Calculated properties

HSE06@PBE run on t-zirconium dioxide, (100) facet, 5.4-Å-thick slab finished: electron affinity = 1.52 eV; vs observed: ZrO2 (phase not stated): electron affinity 2.5 eV
PET-OMAD-S (machine-learned potential) run on magnesium fluoride (Pa3̄, no. 205), (001) facet, 5.0-Å-thick slab finished: surface energy = 0.79 J/m2
DFT (PBEsol) run on Nb₂W₃C₂N₃ (P3m1, no. 156), O-for-C substitution (O_C) (site 2 of 2), on 1 of 8 sublattice sites finished: substitution energy = -1.37 eV
DFT (PBE) run on Ru (Fm-3m), (111) surface, 11.0 Å film finished: density of states within about 0.2 eV of the Fermi level = 1.305 states/eV per atom